HfZrTaSe6 [Cm], freestanding sheet, 1-layer by PBE+D3(BJ) -> vacuum work function 4.9 eV
ReNCl4 [I4], neutral O_i defect, 24-site supercell, all Δμ = 0 relative to the elemental phases by DFT-LDA (remark: doubtful: it includes the strain energy of another functional's geometry) -> defect formation energy -0.3 eV